compound  space group  method  computed E$_{g}$ [eV]
Mg$_{2}$Ru$_{3}$In  Cmmm  DFT (LDA)  0.0